Relaxed structures from a DFT study of these cases:
- tetrakis(dimethylamido)hafnium adsorbed on a full inhibitor layer of butyl(dimethylamino)dimethylsilane (bound by SiMe2(nBu)(NMe2) → SiC8H20N* + ½ H2; 1.9 per nm²) on bare Ru(0001)
- the reaction Hf(NMe2)4 → C8H23HfN4* + H* (by C-H scission; Hf(NMe2)4 = tetrakis(dimethylamido)hafnium) at a full inhibitor layer of butyl(dimethylamino)dimethylsilane (bound by SiMe2(nBu)(NMe2) → SiC8H20N* + ½ H2; 1.9 per nm²) on bare Ru(0001)
- the reaction [C8H20NSi]* + Hf(NMe2)4 → NMe2* + [C8H20NSi]Hf(NMe2)3* (Hf(NMe2)4 = tetrakis(dimethylamido)hafnium) at a full inhibitor layer of butyl(dimethylamino)dimethylsilane (bound by SiMe2(nBu)(NMe2) → SiC8H20N* + ½ H2; 1.9 per nm²) on bare Ru(0001)
- tetrakis(dimethylamido)hafnium adsorbed on a full inhibitor layer of butyl(dimethylamino)dimethylsilane (bound by SiMe2(nBu)(NMe2) → SiC8H20N* + ½ H2; 1.9 per nm²), less one molecule per cell, on bare Ru(0001)
- the reaction Hf(NMe2)4 → C8H23HfN4* + H* (by C-H scission; Hf(NMe2)4 = tetrakis(dimethylamido)hafnium) at a full inhibitor layer of butyl(dimethylamino)dimethylsilane (bound by SiMe2(nBu)(NMe2) → SiC8H20N* + ½ H2; 1.9 per nm²), less one molecule per cell, on bare Ru(0001)
- the reaction [C8H20NSi]* + Hf(NMe2)4 → NMe2* + [C8H20NSi]Hf(NMe2)3* (Hf(NMe2)4 = tetrakis(dimethylamido)hafnium) at a full inhibitor layer of butyl(dimethylamino)dimethylsilane (bound by SiMe2(nBu)(NMe2) → SiC8H20N* + ½ H2; 1.9 per nm²), less one molecule per cell, on bare Ru(0001)

They can include metastable forms and reference structures, such as a clean host or a free molecule. Learned potentials proposed many of the starting structures, and made any amorphous part.

A slab (C24H64HfN6Ru100Si2), relaxed in r2SCAN+rVV10 with the first 50 atoms held:
197
Lattice="13.485 0 0 -6.7425 11.6784 0 0 0 27.5" pbc="T T F"
Ru 0 1.557 6
Ru 2.697 1.557 6
Ru 5.394 1.557 6
Ru 8.091 1.557 6
Ru 10.788 1.557 6
Ru -1.349 3.893 6
Ru 1.348 3.893 6
Ru 4.045 3.893 6
Ru 6.742 3.893 6
Ru 9.439 3.893 6
Ru -2.697 6.229 6
Ru 0 6.229 6
Ru 2.697 6.229 6
Ru 5.394 6.229 6
Ru 8.091 6.229 6
Ru -4.046 8.564 6
Ru -1.349 8.564 6
Ru 1.348 8.564 6
Ru 4.045 8.564 6
Ru 6.742 8.564 6
Ru -5.394 10.9 6
Ru -2.697 10.9 6
Ru 0 10.9 6
Ru 2.697 10.9 6
Ru 5.394 10.9 6
Ru 1.348 0.779 8.126
Ru 4.045 0.779 8.126
Ru 6.742 0.779 8.126
Ru 9.439 0.779 8.126
Ru 12.136 0.779 8.126
Ru 0 3.114 8.126
Ru 2.697 3.114 8.126
Ru 5.394 3.114 8.126
Ru 8.091 3.114 8.126
Ru 10.788 3.114 8.126
Ru -1.349 5.45 8.126
Ru 1.348 5.45 8.126
Ru 4.045 5.45 8.126
Ru 6.742 5.45 8.126
Ru 9.439 5.45 8.126
Ru -2.697 7.786 8.126
Ru 0 7.786 8.126
Ru 2.697 7.786 8.126
Ru 5.394 7.786 8.126
Ru 8.091 7.786 8.126
Ru -4.046 10.121 8.126
Ru -1.349 10.121 8.126
Ru 1.348 10.121 8.126
Ru 4.045 10.121 8.126
Ru 6.742 10.121 8.126
Ru 5.392 1.55 10.236
Ru -1.351 3.889 10.248
Ru 1.347 3.892 10.248
Ru 9.429 3.885 10.242
Ru -2.693 6.226 10.242
Ru 2.688 6.233 10.236
Ru 8.091 6.231 10.243
Ru -4.058 8.559 10.24
Ru 4.034 8.56 10.248
Ru -5.393 10.903 10.239
Ru 0.001 10.896 10.235
Ru 0 1.548 10.262
Ru 2.695 1.554 10.255
Ru 8.09 1.564 10.256
Ru 10.792 1.556 10.252
Ru 4.045 3.891 10.265
Ru 6.757 3.886 10.256
Ru 0.002 6.233 10.253
Ru 5.398 6.223 10.272
Ru -1.336 8.563 10.252
Ru 1.34 8.565 10.259
Ru 6.75 8.577 10.261
Ru -2.682 10.901 10.256
Ru 2.69 10.895 10.261
Ru 5.402 10.91 10.255
Ru 6.727 0.75 12.294
Ru 1.373 0.782 12.296
Ru 4.028 0.809 12.299
Ru 9.405 0.766 12.291
Ru 0.01 3.131 12.287
Ru 2.677 3.097 12.311
Ru 5.364 3.101 12.309
Ru 10.776 3.132 12.276
Ru -1.349 5.413 12.282
Ru 1.371 5.417 12.281
Ru 4.017 5.446 12.329
Ru 9.438 5.446 12.294
Ru 6.754 5.478 12.321
Ru -2.734 7.797 12.289
Ru 2.688 7.778 12.287
Ru 5.408 7.781 12.296
Ru 8.071 7.762 12.3
Ru -4.047 10.131 12.295
Ru -1.388 10.088 12.348
Ru 1.337 10.133 12.299
Ru 4.044 10.105 12.313
Ru 6.698 10.107 12.343
Ru 12.126 0.826 12.394
Ru 8.062 3.12 12.389
Ru 0.028 7.749 12.403
H 5.379 4.67 13.356
C -2.414 9.251 14.068
C 5.558 9.749 14.135
H -2.849 8.177 14.159
H 4.426 9.931 14.23
H 9.479 5.317 14.36
H -3.24 9.849 14.504
H 10.129 1.746 14.646
C 7.646 3.146 14.55
H -0.266 5.455 14.613
H 5.67 8.75 14.584
H 1.71 0.379 14.675
H 6.177 0.456 14.679
N 12.046 0.9 14.712
H 6.601 2.845 14.68
H 3.838 5.941 14.679
H -1.829 6.302 14.731
N -0.106 7.559 14.696
H 0.216 2.22 14.901
H 8.271 2.304 14.881
H -1.371 3 14.875
H 1.019 10.367 14.894
H 3.381 11.668 14.868
H 1.717 6.551 14.956
H 1.864 8.314 14.956
C 10.636 0.914 15.148
C -0.791 6.303 15.077
H 5.319 6.761 15.139
C -0.817 2.13 15.245
H 7.651 7.334 15.228
C 9.245 4.774 15.33
C 1.245 7.479 15.288
Si -1.017 9.013 15.293
Si 6.165 11.093 15.29
H 9.985 3.965 15.394
N 7.9 4.302 15.354
H 4.358 2.033 15.52
C -5.51 11.51 15.498
C 4.4 6.329 15.56
C 0.217 10.382 15.649
H -4.945 10.584 15.632
C 6.375 0.113 15.713
H 3.804 7.149 15.99
H -2.427 11.271 16.048
H 7.118 0.808 16.122
H 9.436 5.503 16.126
H 10.549 1.059 16.234
H 2.915 4.189 16.231
H -0.778 6.156 16.166
C 7.847 7.807 16.203
H -4.569 8.078 16.21
H 7.277 8.746 16.232
H -0.84 2.14 16.345
H 1.351 0.428 16.41
H 1.197 7.469 16.388
C 5.078 0.239 16.499
C 4.546 1.659 16.532
N 4.692 5.29 16.506
H 0.687 10.125 16.609
H 3.74 9.711 16.667
Hf 6.708 5.118 16.826
H -2.439 7.659 16.866
H 5.259 2.336 17.013
C 3.48 4.704 17.025
C -1.755 8.504 16.955
H 5.112 8.667 16.97
H 3.606 1.716 17.084
C 5.603 10.756 17.078
N 7.502 6.936 17.305
C 4.633 9.597 17.297
H 2.816 5.475 17.448
H -2.316 9.335 17.386
H 11.929 0.002 17.501
H -1.513 11.548 17.522
H 8.256 2.493 17.645
H -0.977 8.231 17.674
H 6.511 10.566 17.662
H 3.7 3.98 17.809
N 6.911 3.898 18.415
H 2.484 8.154 18.362
C 7.687 2.687 18.558
H 3.985 7.274 18.649
C 7.8 7.535 18.584
H 7.042 1.814 18.746
H 8.869 7.78 18.68
H 7.24 8.472 18.735
C 4.201 9.423 18.749
C 3.401 8.145 18.96
H 3.618 10.296 19.066
H 8.396 2.757 19.396
H 5.532 5.113 19.44
H 7.54 6.856 19.398
H 5.094 9.405 19.385
C 6.131 4.207 19.596
H 5.432 3.394 19.845
H 3.115 8.008 20.005
H 6.768 4.379 20.476

A slab (C24H64HfN6Ru100Si2), relaxed in r2SCAN+rVV10 with the first 50 atoms held:
197
Lattice="13.485 0 0 -6.7425 11.6784 0 0 0 27.5" pbc="T T F"
Ru 0 1.557 6
Ru 2.697 1.557 6
Ru 5.394 1.557 6
Ru 8.091 1.557 6
Ru 10.788 1.557 6
Ru -1.349 3.893 6
Ru 1.348 3.893 6
Ru 4.045 3.893 6
Ru 6.742 3.893 6
Ru 9.439 3.893 6
Ru -2.697 6.229 6
Ru 0 6.229 6
Ru 2.697 6.229 6
Ru 5.394 6.229 6
Ru 8.091 6.229 6
Ru -4.046 8.564 6
Ru -1.349 8.564 6
Ru 1.348 8.564 6
Ru 4.045 8.564 6
Ru 6.742 8.564 6
Ru -5.394 10.9 6
Ru -2.697 10.9 6
Ru 0 10.9 6
Ru 2.697 10.9 6
Ru 5.394 10.9 6
Ru 1.348 0.779 8.126
Ru 4.045 0.779 8.126
Ru 6.742 0.779 8.126
Ru 9.439 0.779 8.126
Ru 12.136 0.779 8.126
Ru 0 3.114 8.126
Ru 2.697 3.114 8.126
Ru 5.394 3.114 8.126
Ru 8.091 3.114 8.126
Ru 10.788 3.114 8.126
Ru -1.349 5.45 8.126
Ru 1.348 5.45 8.126
Ru 4.045 5.45 8.126
Ru 6.742 5.45 8.126
Ru 9.439 5.45 8.126
Ru -2.697 7.786 8.126
Ru 0 7.786 8.126
Ru 2.697 7.786 8.126
Ru 5.394 7.786 8.126
Ru 8.091 7.786 8.126
Ru -4.046 10.121 8.126
Ru -1.349 10.121 8.126
Ru 1.348 10.121 8.126
Ru 4.045 10.121 8.126
Ru 6.742 10.121 8.126
Ru 2.692 1.549 10.248
Ru 5.395 1.557 10.235
Ru -1.352 3.892 10.248
Ru 1.345 3.893 10.245
Ru 4.05 3.9 10.25
Ru 6.741 3.905 10.239
Ru -2.682 6.226 10.244
Ru 2.692 6.228 10.242
Ru -4.058 8.557 10.239
Ru 4.036 8.561 10.249
Ru -5.398 10.903 10.241
Ru 0.001 10.897 10.229
Ru 0.001 1.545 10.256
Ru 8.1 1.555 10.264
Ru 10.795 1.552 10.255
Ru 9.442 3.888 10.256
Ru 0.001 6.236 10.26
Ru 5.398 6.227 10.256
Ru 8.08 6.224 10.26
Ru -1.334 8.564 10.252
Ru 1.344 8.568 10.252
Ru 6.752 8.57 10.261
Ru -2.685 10.899 10.251
Ru 2.692 10.904 10.257
Ru 5.401 10.906 10.257
Ru 1.376 0.781 12.288
Ru 4.026 0.794 12.293
Ru 6.737 0.758 12.286
Ru 9.412 0.766 12.298
Ru 0.007 3.134 12.283
Ru 2.673 3.091 12.329
Ru 5.356 3.082 12.291
Ru 8.068 3.105 12.341
Ru 10.803 3.128 12.283
Ru -1.335 5.412 12.289
Ru 1.362 5.427 12.286
Ru 4.023 5.458 12.333
Ru 9.473 5.461 12.296
Ru -2.713 7.803 12.286
Ru 2.698 7.757 12.285
Ru 5.412 7.756 12.3
Ru 8.071 7.776 12.299
Ru -4.051 10.124 12.298
Ru -1.388 10.091 12.333
Ru 1.337 10.149 12.292
Ru 4.039 10.096 12.31
Ru 12.149 0.817 12.402
Ru 6.791 5.422 12.401
Ru 0.047 7.782 12.404
Ru 6.69 10.098 12.352
H 3.999 3.894 13.379
H 7.733 3.181 14.121
C -2.43 9.272 14.052
C 5.45 9.665 14.103
C 7.245 4.279 14.238
H -2.791 8.175 14.168
H 4.313 9.872 14.202
H 9.366 6.01 14.281
H 5.541 8.65 14.539
H -3.282 9.841 14.481
H 5.596 0.495 14.554
H 6.233 3.995 14.583
N 12.174 0.875 14.715
N 0.03 7.785 14.723
H 10.443 2.08 14.778
H 9.926 4.386 14.843
H 0.171 5.68 14.794
H -1.488 6.297 14.832
H 10.118 0.343 14.857
H 0.561 1.871 14.913
H -0.856 2.931 14.854
H 2.012 7.09 14.894
H 1.857 8.854 14.933
H 0.815 10.768 14.928
H -5.015 11.523 14.875
H 4.065 5.806 15.028
C 9.288 5.241 15.117
C 10.8 1.13 15.195
C -0.473 1.977 15.241
C -0.47 6.473 15.195
N 7.93 4.88 15.331
H 5.666 6.478 15.285
C 1.4 7.921 15.264
Si -1.034 9.157 15.29
Si 6.051 10.949 15.312
H 3.652 1.929 15.396
C 5.942 0.334 15.592
C -0.017 10.699 15.644
H -5.238 9.999 15.731
C -5.601 11.03 15.656
H 6.613 1.176 15.804
C 4.724 6.241 15.802
H 9.71 5.737 15.996
H 4.269 7.193 16.122
H 10.771 1.193 16.291
H -0.51 2.008 16.341
H -0.461 6.414 16.292
H -2.724 11.301 16.255
C 4.025 1.759 16.412
H 1.394 7.887 16.364
C 4.731 0.416 16.511
H 4.711 2.578 16.647
H 0.433 10.565 16.638
H -5.413 11.527 16.613
H 3.84 9.145 16.713
H 8.711 2.232 16.837
H -2.431 7.748 16.834
H 3.164 10.753 16.813
H 2.985 4.548 16.865
N 4.937 5.338 16.912
C -1.756 8.6 16.942
C 5.329 10.675 17.045
H 3.176 1.822 17.098
Hf 6.912 4.879 17.123
C 3.928 10.098 17.248
H 6.648 7.803 17.27
H -2.327 9.42 17.384
H 5.043 0.224 17.547
H 6.049 10.01 17.539
C 3.696 5.008 17.567
H 5.422 11.624 17.594
H -0.976 8.326 17.66
H 8.274 8.345 17.715
H 7.744 1.097 17.79
C 8.24 2.079 17.81
H 3.212 5.907 17.982
C 7.429 7.715 18.034
N 7.307 3.146 18.086
N 7.827 6.335 18.206
H 3.857 4.303 18.385
H 2.157 8.28 18.49
H 9.034 2.026 18.572
H 1.444 9.893 18.556
C 3.609 9.873 18.725
H -3.707 6.763 18.901
H 7.03 8.15 18.964
C 2.236 9.261 18.966
C 8.88 6.195 19.187
H 4.382 9.227 19.158
H 5.935 2.057 19.285
C 6.579 2.948 19.324
H 9.164 5.146 19.297
H 3.683 10.831 19.252
H 5.93 3.809 19.537
H 2.036 9.127 20.031
H 7.256 2.839 20.183
H 8.567 6.566 20.175

A slab (C16H40N2Ru100Si2), relaxed in r2SCAN+rVV10 with the first 50 atoms held:
160
Lattice="13.485 0 0 -6.7425 11.6784 0 0 0 27.5" pbc="T T F"
Ru 0 1.557 6
Ru 2.697 1.557 6
Ru 5.394 1.557 6
Ru 8.091 1.557 6
Ru 10.788 1.557 6
Ru -1.349 3.893 6
Ru 1.348 3.893 6
Ru 4.045 3.893 6
Ru 6.742 3.893 6
Ru 9.439 3.893 6
Ru -2.697 6.229 6
Ru 0 6.229 6
Ru 2.697 6.229 6
Ru 5.394 6.229 6
Ru 8.091 6.229 6
Ru -4.046 8.564 6
Ru -1.349 8.564 6
Ru 1.348 8.564 6
Ru 4.045 8.564 6
Ru 6.742 8.564 6
Ru -5.394 10.9 6
Ru -2.697 10.9 6
Ru 0 10.9 6
Ru 2.697 10.9 6
Ru 5.394 10.9 6
Ru 1.348 0.779 8.126
Ru 4.045 0.779 8.126
Ru 6.742 0.779 8.126
Ru 9.439 0.779 8.126
Ru 12.136 0.779 8.126
Ru 0 3.114 8.126
Ru 2.697 3.114 8.126
Ru 5.394 3.114 8.126
Ru 8.091 3.114 8.126
Ru 10.788 3.114 8.126
Ru -1.349 5.45 8.126
Ru 1.348 5.45 8.126
Ru 4.045 5.45 8.126
Ru 6.742 5.45 8.126
Ru 9.439 5.45 8.126
Ru -2.697 7.786 8.126
Ru 0 7.786 8.126
Ru 2.697 7.786 8.126
Ru 5.394 7.786 8.126
Ru 8.091 7.786 8.126
Ru -4.046 10.121 8.126
Ru -1.349 10.121 8.126
Ru 1.348 10.121 8.126
Ru 4.045 10.121 8.126
Ru 6.742 10.121 8.126
Ru 5.391 1.559 10.246
Ru -2.697 6.22 10.246
Ru 2.696 6.227 10.247
Ru 8.087 6.229 10.249
Ru -4.059 8.558 10.242
Ru -5.396 10.905 10.24
Ru 0.004 10.897 10.23
Ru -0.002 1.55 10.263
Ru 2.695 1.554 10.254
Ru 8.091 1.56 10.262
Ru 10.795 1.552 10.259
Ru -1.352 3.891 10.253
Ru 1.346 3.891 10.253
Ru 4.047 3.894 10.251
Ru 6.741 3.893 10.25
Ru 9.434 3.89 10.254
Ru -0.003 6.236 10.256
Ru 5.392 6.223 10.259
Ru -1.335 8.563 10.25
Ru 1.34 8.567 10.258
Ru 4.037 8.555 10.251
Ru 6.75 8.57 10.259
Ru -2.683 10.903 10.252
Ru 2.688 10.902 10.251
Ru 5.399 10.91 10.254
Ru 1.373 0.78 12.293
Ru 4.024 0.812 12.296
Ru 6.739 0.783 12.305
Ru 9.405 0.781 12.295
Ru 0.012 3.129 12.294
Ru 2.694 3.111 12.306
Ru 5.389 3.118 12.302
Ru 8.088 3.116 12.302
Ru 10.768 3.141 12.294
Ru -1.36 5.415 12.296
Ru 1.369 5.419 12.288
Ru 4.038 5.436 12.307
Ru 6.751 5.446 12.307
Ru 9.427 5.434 12.304
Ru 8.087 7.745 12.301
Ru -2.727 7.792 12.297
Ru 2.688 7.76 12.29
Ru 5.409 7.77 12.319
Ru -4.039 10.135 12.298
Ru -1.39 10.087 12.328
Ru 1.34 10.14 12.295
Ru 4.033 10.092 12.3
Ru 6.691 10.1 12.339
Ru 12.139 0.808 12.408
Ru 0.035 7.767 12.407
C -2.413 9.3 14.053
C 5.466 9.58 14.056
H -2.786 8.216 14.191
H 4.335 9.802 14.184
H 6.217 0.625 14.423
H 5.552 8.558 14.492
H -3.237 9.888 14.504
N 12.113 0.77 14.729
N -0.012 7.724 14.701
H 10.082 0.135 14.825
H 10.323 1.889 14.837
H -0.091 5.616 14.771
H -1.68 6.398 14.848
H 1.07 10.541 14.799
H -5.02 11.562 14.831
H 0.438 1.868 14.948
H -1.041 2.842 14.939
H 1.924 8.588 14.887
H 1.879 6.82 14.958
C 10.72 0.938 15.207
H 4.579 2.411 15.197
C -0.641 6.47 15.182
Si -0.963 9.187 15.24
C -0.598 1.903 15.289
C 1.358 7.734 15.264
Si 6.074 10.858 15.279
C 6.448 0.361 15.48
C 0.24 10.61 15.523
C -5.582 11.04 15.61
H -5.164 10.031 15.696
H 7.234 1.062 15.784
H 4.362 0.016 15.875
C 4.771 2.097 16.229
C 5.179 0.631 16.276
H 10.676 0.943 16.305
H -0.611 6.411 16.278
H -0.624 1.893 16.389
H 1.33 7.772 16.361
H 0.684 10.416 16.51
H 5.562 2.739 16.625
H 4.105 8.752 16.64
H -5.425 11.551 16.566
H 3.25 10.278 16.675
H 3.862 2.282 16.805
H -2.418 7.985 16.9
C -1.671 8.781 16.937
C 5.397 10.445 16.999
C 4.061 9.719 17.157
H 5.325 0.313 17.316
H -2.158 9.673 17.338
H 6.181 9.826 17.457
H 5.393 11.366 17.599
H -0.895 8.487 17.651
H 2.479 7.719 18.389
H 1.568 9.231 18.367
C 3.706 9.491 18.625
C 2.413 8.716 18.831
H 4.533 8.96 19.109
H 3.638 10.464 19.124
H 2.183 8.594 19.891

A slab (C16H40N2Ru100Si2), relaxed in r2SCAN+rVV10 with the first 50 atoms held:
160
Lattice="13.485 0 0 -6.7425 11.6784 0 0 0 27.5" pbc="T T F"
Ru 0 1.557 6
Ru 2.697 1.557 6
Ru 5.394 1.557 6
Ru 8.091 1.557 6
Ru 10.788 1.557 6
Ru -1.349 3.893 6
Ru 1.348 3.893 6
Ru 4.045 3.893 6
Ru 6.742 3.893 6
Ru 9.439 3.893 6
Ru -2.697 6.229 6
Ru 0 6.229 6
Ru 2.697 6.229 6
Ru 5.394 6.229 6
Ru 8.091 6.229 6
Ru -4.046 8.564 6
Ru -1.349 8.564 6
Ru 1.348 8.564 6
Ru 4.045 8.564 6
Ru 6.742 8.564 6
Ru -5.394 10.9 6
Ru -2.697 10.9 6
Ru 0 10.9 6
Ru 2.697 10.9 6
Ru 5.394 10.9 6
Ru 1.348 0.779 8.126
Ru 4.045 0.779 8.126
Ru 6.742 0.779 8.126
Ru 9.439 0.779 8.126
Ru 12.136 0.779 8.126
Ru 0 3.114 8.126
Ru 2.697 3.114 8.126
Ru 5.394 3.114 8.126
Ru 8.091 3.114 8.126
Ru 10.788 3.114 8.126
Ru -1.349 5.45 8.126
Ru 1.348 5.45 8.126
Ru 4.045 5.45 8.126
Ru 6.742 5.45 8.126
Ru 9.439 5.45 8.126
Ru -2.697 7.786 8.126
Ru 0 7.786 8.126
Ru 2.697 7.786 8.126
Ru 5.394 7.786 8.126
Ru 8.091 7.786 8.126
Ru -4.046 10.121 8.126
Ru -1.349 10.121 8.126
Ru 1.348 10.121 8.126
Ru 4.045 10.121 8.126
Ru 6.742 10.121 8.126
Ru 4.044 3.896 10.248
Ru 2.695 6.228 10.246
Ru 1.351 8.561 10.249
Ru -5.392 10.901 10.249
Ru -2.681 10.892 10.229
Ru -0.005 10.893 10.235
Ru -0.009 1.554 10.264
Ru 2.697 1.565 10.263
Ru 5.391 1.561 10.255
Ru 8.091 1.56 10.257
Ru 10.794 1.558 10.252
Ru -1.349 3.893 10.252
Ru 1.348 3.891 10.26
Ru 6.741 3.894 10.254
Ru 9.438 3.894 10.256
Ru -2.699 6.227 10.25
Ru -0.002 6.227 10.252
Ru 5.389 6.227 10.266
Ru 8.089 6.229 10.258
Ru -4.049 8.561 10.26
Ru -1.345 8.567 10.252
Ru 4.04 8.559 10.252
Ru 6.744 8.576 10.252
Ru 2.689 10.897 10.251
Ru 5.4 10.907 10.253
Ru 1.335 0.805 12.305
Ru 4.052 0.779 12.322
Ru 6.768 0.795 12.288
Ru 9.405 0.782 12.286
Ru 0.015 3.141 12.296
Ru 2.699 3.132 12.305
Ru 5.393 3.125 12.303
Ru 8.077 3.119 12.306
Ru 10.774 3.146 12.292
Ru -1.348 5.429 12.296
Ru 1.347 5.434 12.302
Ru 4.035 5.448 12.313
Ru 6.748 5.443 12.305
Ru 9.438 5.444 12.311
Ru -2.71 7.741 12.312
Ru 0.019 7.782 12.315
Ru 2.704 7.78 12.301
Ru 5.4 7.756 12.301
Ru 8.085 7.753 12.297
Ru -4.02 10.117 12.314
Ru 1.342 10.119 12.287
Ru 4.002 10.098 12.272
Ru 6.719 10.096 12.331
Ru 12.106 0.777 12.391
Ru -1.359 10.145 12.362
C -2.531 10.86 14.028
H 4.006 0.303 14.217
H -3.544 10.362 14.242
H 0.156 8.012 14.334
C 6.468 9.72 14.413
H 9.745 0.796 14.509
H 1.484 1.181 14.5
H -2.361 7.628 14.48
N 11.866 0.727 14.661
H 5.593 9.098 14.666
H 3.682 10.836 14.741
H 11.138 2.707 14.805
H 7.346 9.155 14.755
H -0.583 2.565 14.913
H 0.594 11.46 14.901
C 10.533 0.211 15.022
H 5.704 1.728 15.13
H 8.095 2.236 15.056
C 11.96 2.098 15.206
C 1.234 0.61 15.415
H 6.493 4.114 15.44
C 0.094 8.276 15.437
Si 6.398 11.302 15.361
C -2.245 7.875 15.575
H 0.905 8.985 15.602
Si -1.567 10.507 15.636
H -4.668 11.628 15.621
N -1.178 8.811 15.788
C -0.046 11.588 15.786
H -3.205 8.26 15.923
C 6.344 1.396 15.962
C 7.555 2.319 16.011
H 0.3 7.337 15.96
H 10.343 0.317 16.098
H -2.043 6.914 16.061
H 1.196 1.357 16.215
C 7.165 3.773 16.234
H 8.038 4.429 16.223
H 11.877 2.095 16.303
H 0.539 11.243 16.651
H 8.247 1.981 16.793
H 8.005 9.085 16.773
H 5.753 1.533 16.875
H 3.735 0.243 17.105
H -3.559 10.248 17.133
C -2.673 10.883 17.102
H 6.649 3.902 17.19
H 5.017 10.32 17.163
C 5.877 11 17.159
H 6.59 8.39 17.516
H 12.255 0.267 17.581
C 7.45 9.039 17.717
H -2.109 10.706 18.022
C 6.956 10.433 18.093
H -5.672 11.116 18.141
H 8.695 7.434 18.491
C 8.327 8.416 18.794
H -4.293 9.046 19.013
H 6.555 10.389 19.113
H 7.769 8.291 19.725

A slab (C24H64HfN6Ru100Si2), relaxed in r2SCAN+rVV10 with the first 50 atoms held:
197
Lattice="13.485 0 0 -6.7425 11.6784 0 0 0 27.5" pbc="T T F"
Ru 0 1.557 6
Ru 2.697 1.557 6
Ru 5.394 1.557 6
Ru 8.091 1.557 6
Ru 10.788 1.557 6
Ru -1.349 3.893 6
Ru 1.348 3.893 6
Ru 4.045 3.893 6
Ru 6.742 3.893 6
Ru 9.439 3.893 6
Ru -2.697 6.229 6
Ru 0 6.229 6
Ru 2.697 6.229 6
Ru 5.394 6.229 6
Ru 8.091 6.229 6
Ru -4.046 8.564 6
Ru -1.349 8.564 6
Ru 1.348 8.564 6
Ru 4.045 8.564 6
Ru 6.742 8.564 6
Ru -5.394 10.9 6
Ru -2.697 10.9 6
Ru 0 10.9 6
Ru 2.697 10.9 6
Ru 5.394 10.9 6
Ru 1.348 0.779 8.126
Ru 4.045 0.779 8.126
Ru 6.742 0.779 8.126
Ru 9.439 0.779 8.126
Ru 12.136 0.779 8.126
Ru 0 3.114 8.126
Ru 2.697 3.114 8.126
Ru 5.394 3.114 8.126
Ru 8.091 3.114 8.126
Ru 10.788 3.114 8.126
Ru -1.349 5.45 8.126
Ru 1.348 5.45 8.126
Ru 4.045 5.45 8.126
Ru 6.742 5.45 8.126
Ru 9.439 5.45 8.126
Ru -2.697 7.786 8.126
Ru 0 7.786 8.126
Ru 2.697 7.786 8.126
Ru 5.394 7.786 8.126
Ru 8.091 7.786 8.126
Ru -4.046 10.121 8.126
Ru -1.349 10.121 8.126
Ru 1.348 10.121 8.126
Ru 4.045 10.121 8.126
Ru 6.742 10.121 8.126
Ru -1.348 3.895 10.24
Ru 4.046 3.897 10.242
Ru 6.743 3.895 10.246
Ru -2.696 6.229 10.249
Ru 0.006 6.225 10.248
Ru 2.684 6.224 10.248
Ru -4.048 8.563 10.248
Ru 1.35 8.563 10.236
Ru 6.743 8.576 10.249
Ru -5.394 10.901 10.25
Ru -2.68 10.89 10.228
Ru -0.005 10.898 10.243
Ru 2.691 10.9 10.246
Ru -0.01 1.556 10.268
Ru 2.703 1.564 10.267
Ru 5.391 1.559 10.254
Ru 8.092 1.563 10.255
Ru 10.794 1.558 10.253
Ru 1.348 3.909 10.262
Ru 9.438 3.892 10.253
Ru 5.395 6.231 10.27
Ru 8.089 6.228 10.259
Ru -1.346 8.571 10.253
Ru 4.04 8.563 10.257
Ru 5.4 10.91 10.254
Ru 1.338 0.809 12.294
Ru 4.048 0.784 12.328
Ru 6.773 0.797 12.295
Ru 9.403 0.786 12.282
Ru -0.004 3.113 12.285
Ru 2.713 3.088 12.289
Ru 5.397 3.124 12.299
Ru 8.088 3.128 12.302
Ru 10.775 3.141 12.295
Ru -1.376 5.447 12.291
Ru 6.755 5.443 12.306
Ru 4.075 5.459 12.305
Ru 9.453 5.453 12.316
Ru -2.715 7.743 12.291
Ru -0.002 7.802 12.294
Ru 2.709 7.816 12.293
Ru 5.404 7.766 12.299
Ru 8.094 7.753 12.298
Ru -4.018 10.115 12.313
Ru 1.345 10.12 12.29
Ru 4.002 10.093 12.276
Ru 6.731 10.098 12.344
Ru 12.105 0.781 12.402
Ru 1.368 5.424 12.426
Ru -1.343 10.124 12.386
C -2.523 10.812 14.053
H 4.061 0.268 14.23
H -3.563 10.365 14.244
N 1.559 5.393 14.43
H -0.56 7.589 14.366
H 9.694 0.63 14.53
H 3.646 5.735 14.547
C 6.602 9.768 14.458
H 1.278 1.419 14.596
H 6.591 1.389 14.608
N 11.812 0.673 14.702
H 5.804 9.06 14.734
H 3.719 10.706 14.689
H 10.946 2.592 14.835
H -0.459 4.947 14.824
H 7.548 9.294 14.759
C 10.511 0.071 15.024
H -0.779 2.56 14.983
H 3.13 4.095 15.042
C 2.843 5.163 15.049
H -2.877 7.833 15.003
H 0.632 8.795 14.977
H 5.835 3.794 15.165
C 11.795 2.037 15.257
C 0.535 4.817 15.266
C -0.137 8.083 15.271
H 0.712 10.916 15.303
H 0.706 3.738 15.42
Si 6.412 11.336 15.399
H 2.085 0.173 15.537
C 1.172 0.761 15.475
C 6.708 1.206 15.693
Si -1.661 10.459 15.669
H 0.313 7.246 15.831
H 7.703 1.601 15.932
C -0.049 11.375 15.95
H 4.658 1.779 16.031
C -2.42 7.818 16.006
H 10.31 0.112 16.106
H 2.841 5.487 16.106
N -1.227 8.714 16.051
C 5.885 3.527 16.227
H -2.118 6.784 16.194
H 3.1 9.161 16.215
H 0.539 5.276 16.271
H 1.136 1.417 16.352
C 5.654 2.034 16.417
H 11.687 2.023 16.354
H 2.327 7.591 16.389
H 6.876 3.822 16.583
H -3.159 8.126 16.745
H 5.138 4.122 16.757
H 7.802 8.922 16.844
H -3.857 10.316 16.814
C 2.766 8.418 16.95
H 0.277 11.18 16.984
C -2.887 10.752 17.063
H 3.696 0.138 17.238
H 5.033 10.317 17.193
C 5.888 11.002 17.201
H 5.648 1.782 17.486
H 3.656 8.03 17.464
H 12.255 0.264 17.628
H 6.442 8.375 17.779
C 7.349 8.987 17.839
N 1.825 8.99 17.906
H -1.39 4.915 17.951
Hf -0.084 8.385 17.995
H -2.56 10.298 18.001
H 2.722 10.901 18.04
C 6.957 10.43 18.143
H -5.63 11.06 18.128
H 1.104 4.697 18.289
H -2.166 6.404 18.512
N -0.054 6.453 18.536
H 8.565 7.367 18.636
C -1.31 5.739 18.675
H 2.016 6.157 18.709
C 2.441 10.052 18.679
C 1.083 5.62 18.884
C 8.296 8.399 18.878
H -4.267 8.983 18.944
H -0.435 11.257 18.935
H 3.357 9.698 19.169
H 6.587 10.468 19.177
H 1.764 10.415 19.454
N -0.9 9.304 19.602
H -1.417 5.314 19.682
C -0.867 10.743 19.797
H 1.046 5.332 19.943
H 7.84 8.398 19.872
H -1.876 11.152 19.945
H -1.504 7.572 20.636
H -0.269 11.007 20.68
C -1.5 8.655 20.755
H -2.537 8.989 20.903
H -0.945 8.893 21.673
